G0W0@ωB97X-D3(BJ)//ωB97X-D3(BJ) gives gaseous InCl2(OSiH3) (name: dichloro(siloxo)indium) (remark: not checked against measurements) a binding energy of occupied level 8, counted from the highest, with levels of like energy grouped of 15.6 eV, a binding energy of occupied level 9, counted from the highest, with levels of like energy grouped of 18.1 eV, a binding energy of occupied level 10, counted from the highest, with levels of like energy grouped of 24.7 eV, a binding energy of occupied level 11, counted from the highest, with levels of like energy grouped of 26.3 eV, a binding energy of occupied level 12, counted from the highest, with levels of like energy grouped of 26.7 eV and a binding energy of occupied level 13, counted from the highest, with levels of like energy grouped of 30.2 eV.